Simulation summary

Formula; Symmetry; Case; experimental value; Theory; Remark; Result
(110)-oriented Mn5Ge2 surface; Ibam; Mn termination above Ge; -; r2SCAN meta-GGA; -; tensile surface stress τ averaged over in-plane directions 0.0 N/m
RbZnH2Se2O6Cl; P2/c; sulfur on the chlorine site (S_{Cl}); -; HSE06 hybrid DFT; -; "(+/0) CTL above the VBM 0.48 eV; (+/0) CTL below the CBM 5.43 eV; (0/-) CTL above the VBM 2.93 eV; (0/-) CTL below the CBM 2.97 eV"
CdGeAsP; Cc; antimony on the germanium site (Sb_{Ge}), in the growth limit that most favours this defect; -; r2SCAN with HSE06 band edges; -; ΔHf (EF = E_VBM + Eg/2) 0.82 eV
(110)-oriented HgCu2SiSe4 surface; Pmn21; HgSe termination above CuSe, from the bulk band edges; -; r2SCAN meta-GGA; -; E_vac − E_CBM 4.49 eV
Ti4Lu2O11; C2/c; missing titanium atom (v_{Ti}), 8f (0.03, 0.48, 0.4); -; HSE06 hybrid DFT; -; "(2-/4-) CTL above the VBM 2.26 eV; (2-/4-) CTL below the CBM 2.55 eV"
perovskite potassium magnesium fluoride; -; hydrogen interstitial (H_{i}); -; r2SCAN with HSE06 band edges; -; "zero-phonon line for hole capture in charge state 0 6.46 eV; lattice relaxation energy for hole capture by the 0 charge state 5.00 eV; mean phonon energy ħω for hole capture at q = 0 24 meV; lower limit on the Huang–Rhys factor for hole capture by a center of charge 0 207.2; classical barrier for nonradiative hole capture in charge state 0 0.11 eV; PL peak position for radiative hole capture by the 0 charge state 1.46 eV"
RbBSe3; P21/c; B vacancy; -; r2SCAN+rVV10 with HSE06 band edges; further charges may be stable; spectral width of the emission at T = 300 K (e⁻ capture, initial q = 0) 0.42 eV
SnSb2Te4; R-3m; Te vacancy, site 6c at 0 0 0.13; -; r2SCAN+rVV10 with HSE06 band edges; further charges may be stable; "(2+/0) CTL above the VBM 0.23 eV; (2+/0) CTL below the CBM 0.23 eV"
silicon (Si); -; substitutional platinum impurity neighboring an oxygen interstitial (Pt_{Si}–O_{i}); -; r2SCAN meta-GGA; -; "(+/0) CTL above the VBM -0.01 eV; (0/-) CTL above the VBM 0.71 eV"
(101)-oriented CuNiBaAs2 surface; I-4m2; As termination above Cu; -; r2SCAN meta-GGA; -; E_vac − EF 4.28 eV
(110)-oriented rocksalt lanthanum monosulfide surface; Fm-3m; half a layer of LaS termination above LaS; LaS (phase not stated): work function 4.15 eV (1700 K, thermionic emission); r2SCAN+rVV10; -; E_vac − EF 2.00 eV
sinoite (disilicon dinitride oxide); -; boron on the silicon site neighboring an oxygen-on-nitrogen antisite (B_{Si}–O_{N}); -; r2SCAN meta-GGA; -; (0/2-) CTL above the VBM 5.07 eV
(110)-oriented Zr2HfSi2 surface; P4/mbm; Si termination above Zr2Si2; -; r2SCAN meta-GGA; -; E_vac − EF 4.52 eV
zinc nitrate (Zn(NO3)2); R3; -; -; r2SCAN+rVV10; -; "out-of-plane distance between a layer's outermost nuclei 2.59 Å; single-layer strain on separation from the parent crystal 0.2 %; stacking period per layer in the parent crystal 5.20 Å; shortest interlayer contact 2.95 Å"
α-Al2O3; R-3c; Ge on Al's site next to Hf on Al's site; -; PBE0; -; "binding energy of the complex (isolated defects minus complex) for Ge_{Al}⁺ + Hf_{Al}⁺ → (Ge_{Al}-Hf_{Al})²⁺ -0.38 eV; binding energy of the complex (isolated defects minus complex) for Ge_{Al}⁻ + Hf_{Al}⁺ → (Ge_{Al}-Hf_{Al})⁰ 1.40 eV; binding energy of the complex (isolated defects minus complex) for Ge_{Al}⁻ + Hf_{Al}⁰ → (Ge_{Al}-Hf_{Al})⁻ 1.42 eV; binding energy of the complex (isolated defects minus complex) for Ge_{Al}⁻ + Hf_{Al}⁻ → (Ge_{Al}-Hf_{Al})²⁻ 1.93 eV"
(001)-oriented Sn3Gd8O8 surface; C2/m; half a layer of Sn termination above O; -; r2SCAN meta-GGA; -; surface relaxation Δz of the outer Sn atoms (relative to the slab center, outward positive) -0.60 Å
nickel thiocyanate (Ni(SCN)2); C2/m; -; -; r2SCAN+rVV10; -; "net moment μ_net of the free-standing layer 2 μB per formula unit; out-of-plane distance between a layer's outermost nuclei 3.10 Å; stacking period per layer in the parent crystal 5.83 Å; shortest interlayer contact 3.55 Å"
PrRu4Sb12; Im-3; (110) surface, ending in Sb over 2 Sb; -; r2SCAN meta-GGA; -; E_vac − EF 4.57 eV
alpha-quartz silica; P3221; nitrogen on the oxygen site neighboring a lithium interstitial (N_{O}–Li_{i}); -; PBE0; -; (+/0) CTL above the VBM 2.72 eV
(10-1)-oriented IrCuF6 surface; P-1; half a layer of F termination above 2 F, CuIr, 2 F, 2 F, 2 F, CuIr, 2 F, 2 F, 2 F, CuIr, 2 F and 2 F, from the bulk band edges; -; HSE06 hybrid DFT; -; ionization energy 8.58 eV
(01-1)-oriented Zr5CuS10 surface; P1; 5 S termination above 5 Zr, 5 S and Cu; -; r2SCAN meta-GGA; -; E_vac − EF 5.22 eV
antipovite (Cu5O10P2); -; (001) surface, 2 O termination above Cu, from the bulk band edges; -; r2SCAN meta-GGA; -; ionization energy 6.79 eV
(001)-oriented HfCu4Te4 surface; I-42m; Cu termination above 2 Te; -; r2SCAN+rVV10; -; surface relaxation Δz of the outer Cu atoms (relative to the slab center, outward positive) -0.24 Å
olivine-type Mg2GeS4; -; missing magnesium atom (v_{Mg}), Wyckoff 4c, x = 0.23, y = 0.25, z = 0.5; -; HSE06 hybrid DFT; -; "(0/2-) CTL above the VBM 1.34 eV; (0/2-) CTL below the CBM 2.16 eV"